First-principles data

1. CaFHO (R3m), +0.8% biaxial strain in the (0001) plane: DD-r²SCANH calculated smallest direct gap 9.623 eV
2. GaInTe2 (P3m1): HSE06+D3(BJ) calculated smallest direct gap 0.896 eV
3. GePt2SiTi2 (R3m): B3LYP calculated smallest direct gap 2.394 eV
4. M'-LuO4Ta, +2.4% biaxial strain in the (100) plane, other dimensions held: HSE06 calculated smallest direct gap 6.059 eV
5. AgLiTe (Cmme): B1WC calculated smallest direct gap 3.205 eV
6. Cd5HgSe4Te2 (P3m1): HSE06 calculated smallest direct gap 0.555 eV, hole mass (harmonic mean over directions) 0.235 m_e
7. AlGa2In2N5 (R3m): HSE06 calculated smallest direct gap 1.606 eV
8. AlGa3P2Sb2 (Cmm2), +1.5% uniaxial strain along [001]: GW (G0W0@HSE06) calculated smallest direct gap 1.069 eV
9. IrNaSe2 (R3m), on the lattice of NaIrS2: r2SCAN calculated smallest direct gap 1.038 eV
10. AuI4Rb5 (I4/mmm): PBEsol calculated smallest direct gap 3.003 eV
11. Al2InP3 (I-4m2), +3% uniaxial strain along [001]: DSH calculated smallest direct gap 2.723 eV
12. Ga3InP3Sb (P3m1): PBE0 calculated smallest direct gap 0.945 eV